First-principles data

Task: estimate the PET-OMat-S (machine-learned potential) result for SnGe3SSe3 (R3m, No. 160).
Answer: bulk modulus K 34 GPa